Calculated properties

We ran DFT (r2SCAN) on interstitial N in HfZrO4 (Pc) (polar orthorhombic phase, Hf and Zr in alternate (001) planes, charge +1) (remark: such values missed their lab check) and found that its initial-state O 1s core-level binding energy shift relative to the pristine crystal for an atom 3.3 Å from the defect center is -0.01 eV, its initial-state O 1s core-level binding energy shift relative to the pristine crystal for an atom 3.4 Å from the defect center is 0.24 eV, its mean initial-state O 1s binding energy shift of 2 atoms at 3.8 Å from the defect centre, relative to the pristine crystal is 0.34 eV, its initial-state O 1s core-level binding energy shift relative to the pristine crystal for an atom 3.9 Å from the defect center is 0.37 eV, its initial-state O 1s core-level binding energy shift relative to the pristine crystal for an atom 4.3 Å from the defect center is 0.31 eV and its initial-state O 1s core-level binding energy shift relative to the pristine crystal for an atom 5.3 Å from the defect center is 0.36 eV.

When a pair made of the oxygen self-interstitial and a hafnium substitutional on silicon (Oᵢ–Hf_Si) in alpha-quartz O₂Si (q = -2) is calculated with DFT (r2SCAN) (remark: such values missed their lab check), the initial-state O 1s core-level binding energy shift relative to the pristine crystal for an atom 2.9 Å from the defect center is -2.65 eV, the initial-state O 1s BE shift vs. pristine bulk (one atom at 3.1 Å from the defect center, lower-valued of 2 distinct environments there) is -3.07 eV, the O 1s BE(defective) − BE(pristine), initial state only, single atom, higher-valued of 2 kinds of site at 3.1 Å from the defect centre is -2.17 eV, the initial-state O 1s core-level binding energy shift relative to the pristine crystal for an atom 3.2 Å from the defect center is -2.65 eV, the initial-state O 1s core-level binding energy shift relative to the pristine crystal for an atom 3.8 Å from the defect center is -1.91 eV and the initial-state O 1s core-level binding energy shift relative to the pristine crystal for an atom 4.4 Å from the defect center is -2.85 eV.

When a pair made of an oxygen-site vacancy and an oxygen-site vacancy (V_O–V_O) in corundum (Al₂O₃) (q = +2) is calculated with DFT (r2SCAN) (remark: such values missed their lab check), the mean initial-state O 1s binding energy shift of 2 atoms at 2.3 Å from the defect centre, relative to the pristine crystal is 0.87 eV, the mean initial-state O 1s binding energy shift of 2 atoms at 2.9 Å from the defect centre, relative to the pristine crystal is 1.14 eV, the mean initial-state O 1s binding energy shift of 2 atoms at 3.3 Å from the defect centre, relative to the pristine crystal is 0.85 eV, the O 1s BE(defective) − BE(pristine), initial state only, 2-atom mean for the lower-valued of 2 kinds of site at 3.8 Å from the defect centre is 0.94 eV and the initial-state ΔE_B(O 1s) w.r.t. perfect crystal (avg. of 2 atoms at r = 3.8 Å from defect center, higher-valued of 2 site types at this r) is 1.06 eV.

When a pair made of an oxygen-site vacancy and an aluminum substitutional on zirconium (V_O–Al_Zr) in monoclinic O₂Zr (q = -1, 4-fold coordinated O site, host O–Zr bond lengths 2.15–2.27 Å) is calculated with DFT (r2SCAN) (remark: such values missed their lab check), the initial-state O 1s core-level binding energy shift relative to the pristine crystal for an atom 3.3 Å from the defect center is -0.73 eV, the initial-state O 1s core-level binding energy shift relative to the pristine crystal for an atom 3.4 Å from the defect center is -0.01 eV and the initial-state O 1s core-level binding energy shift relative to the pristine crystal for an atom 3.5 Å from the defect center is -0.02 eV.

We ran DFT (r2SCAN) on S on O's site in monoclinic HfO2 (P21/c) (charge 0, on the O site with 3 Hf at 2.04 to 2.14 Å) (remark: such values missed their lab check) and found that its O 1s BE(defective) − BE(pristine), initial state only, single atom, higher-valued of 2 kinds of site at 3.0 Å from the defect centre is 0.02 eV, its initial-state O 1s core-level binding energy shift relative to the pristine crystal for an atom 3.1 Å from the defect center is 0.13 eV, its initial-state O 1s core-level binding energy shift relative to the pristine crystal for an atom 3.3 Å from the defect center is 0.06 eV, its initial-state O 1s core-level binding energy shift relative to the pristine crystal for an atom 3.9 Å from the defect center is 0.17 eV, its initial-state O 1s core-level binding energy shift relative to the pristine crystal for an atom 4.0 Å from the defect center is 0.15 eV and its initial-state O 1s BE shift vs. pristine bulk (one atom at 4.3 Å from the defect center, lower-valued of 2 distinct environments there) is 0.12 eV.

We ran DFT (r2SCAN) on Ag on Ga's site in InGaZnO4 (P2/m) (Ga and Zn ordered in rows, charge -2) (remark: such values missed their lab check) and found that its initial-state O 1s core-level binding energy shift relative to the pristine crystal for an atom 2.2 Å from the defect center is -1.09 eV, its mean initial-state O 1s binding energy shift of 3 atoms at 2.3 Å from the defect centre, relative to the pristine crystal is -1.39 eV, its initial-state O 1s core-level binding energy shift relative to the pristine crystal for an atom 2.6 Å from the defect center is -1.23 eV and its initial-state O 1s core-level binding energy shift relative to the pristine crystal for an atom 4.1 Å from the defect center is -1.03 eV.

We ran DFT (r2SCAN) on Sn on La's site in hexagonal La2O3 (P-3m1) (charge +1, on the O site with 4 La at 2.37 to 2.45 Å) (remark: such values missed their lab check) and found that its initial-state O 1s core-level binding energy shift relative to the pristine crystal for an atom 1.6 Å from the defect center is -0.20 eV, its mean initial-state O 1s binding energy shift of 3 atoms at 2.2 Å from the defect centre, relative to the pristine crystal is 0.36 eV, its O 1s BE(defective) − BE(pristine), initial state only, 3-atom mean for the lower-valued of 2 kinds of site at 3.8 Å from the defect centre is -0.06 eV and its initial-state ΔE_B(O 1s) w.r.t. perfect crystal (avg. of 3 atoms at r = 3.8 Å from defect center, higher-valued of 2 site types at this r) is 0.47 eV.

We ran DFT (r2SCAN) on a sulfur substitutional on oxygen (S_O) in bixbyite In₂O₃ (Ia-3, No. 206) (q = +2) (remark: such values missed their lab check) and found that its initial-state O 1s core-level binding energy shift relative to the pristine crystal for an atom 3.5 Å from the defect center is 0.96 eV and its initial-state O 1s core-level binding energy shift relative to the pristine crystal for an atom 3.9 Å from the defect center is 1.18 eV.

We ran DFT (r2SCAN) on a sulfur substitutional on oxygen (S_O) in rutile O₂Sn (q = 0) (remark: such values missed their lab check) and found that its mean initial-state O 1s binding energy shift of 2 atoms at 3.3 Å from the defect centre, relative to the pristine crystal is 0.01 eV, its initial-state O 1s core-level binding energy shift relative to the pristine crystal for an atom 4.2 Å from the defect center is 0.30 eV, its mean initial-state O 1s binding energy shift of 2 atoms at 4.3 Å from the defect centre, relative to the pristine crystal is 0.21 eV and its mean initial-state O 1s binding energy shift of 2 atoms at 5.2 Å from the defect centre, relative to the pristine crystal is -0.13 eV.

When a vacancy of O next to a vacancy of Zr in ZrSiO4 (I41/amd) (charge -2) is calculated with DFT (r2SCAN) (remark: such values missed their lab check), the initial-state O 1s core-level binding energy shift relative to the pristine crystal for an atom 2.3 Å from the defect center is -1.09 eV, the mean initial-state O 1s binding energy shift of 2 atoms at 2.5 Å from the defect centre, relative to the pristine crystal is -1.83 eV, the mean initial-state O 1s binding energy shift of 2 atoms at 2.6 Å from the defect centre, relative to the pristine crystal is -1.60 eV, the initial-state Si 2p core-level binding energy shift relative to the pristine crystal for an atom 3.0 Å from the defect center is -1.05 eV, the initial-state O 1s core-level binding energy shift relative to the pristine crystal for an atom 3.2 Å from the defect center is -1.83 eV and the mean initial-state O 1s binding energy shift of 2 atoms at 3.3 Å from the defect centre, relative to the pristine crystal is -0.33 eV.

When a bismuth substitutional on gallium (Bi_Ga) in beta-Ga₂O₃ (C2/m, No. 12) (q = 0, 6-fold coordinated Ga site, host Ga–O bond lengths 1.94–2.07 Å) is calculated with DFT (r2SCAN) (remark: such values missed their lab check), the initial-state O 1s BE shift vs. pristine bulk (one atom at 2.2 Å from the defect center, lower-valued of 2 distinct environments there) is -0.38 eV, the initial-state ΔE_B(O 1s) w.r.t. perfect crystal (avg. of 2 atoms at r = 2.2 Å from defect center, higher-valued of 2 site types at this r) is -0.19 eV, the initial-state O 1s core-level binding energy shift relative to the pristine crystal for an atom 2.3 Å from the defect center is -0.12 eV, the mean initial-state O 1s binding energy shift of 2 atoms at 2.4 Å from the defect centre, relative to the pristine crystal is -0.08 eV, the initial-state O 1s core-level binding energy shift relative to the pristine crystal for an atom 3.1 Å from the defect center is 0.41 eV and the mean initial-state O 1s binding energy shift of 2 atoms at 3.5 Å from the defect centre, relative to the pristine crystal is 0.12 eV.

We ran DFT (r2SCAN) on a pair made of an oxygen-site vacancy and a magnesium-site vacancy (V_O–V_Mg) in rock-salt MgO (q = -2) (remark: such values missed their lab check) and found that its mean initial-state O 1s binding energy shift of 4 atoms at 2.5 Å from the defect centre, relative to the pristine crystal is -1.53 eV and its initial-state O 1s core-level binding energy shift relative to the pristine crystal for an atom 3.3 Å from the defect center is -1.53 eV.

We ran DFT (r2SCAN) on hydrogen in an interstitial position (Hᵢ) in tetragonal HfO₄Si (I4₁/amd, No. 141) (q = +1) (remark: such values missed their lab check) and found that its initial-state O 1s core-level binding energy shift relative to the pristine crystal for an atom 1.0 Å from the defect center is 2.37 eV, its initial-state O 1s core-level binding energy shift relative to the pristine crystal for an atom 1.9 Å from the defect center is 0.59 eV, its mean initial-state O 1s binding energy shift of 2 atoms at 2.3 Å from the defect centre, relative to the pristine crystal is 0.38 eV, its initial-state O 1s core-level binding energy shift relative to the pristine crystal for an atom 2.4 Å from the defect center is 0.31 eV, its initial-state O 1s core-level binding energy shift relative to the pristine crystal for an atom 2.5 Å from the defect center is 0.47 eV and its initial-state O 1s BE shift vs. pristine bulk (one atom at 2.9 Å from the defect center, lower-valued of 2 distinct environments there) is 0.36 eV.

We ran DFT (r2SCAN) on an yttrium substitutional on zinc (Y_Zn) in wurtzite OZn (P6₃mc, No. 186) (q = +1) (remark: such values missed their lab check) and found that its mean initial-state O 1s binding energy shift of 3 atoms at 2.1 Å from the defect centre, relative to the pristine crystal is 0.43 eV, its initial-state O 1s core-level binding energy shift relative to the pristine crystal for an atom 2.2 Å from the defect center is 0.50 eV and its initial-state O 1s core-level binding energy shift relative to the pristine crystal for an atom 3.0 Å from the defect center is 0.68 eV.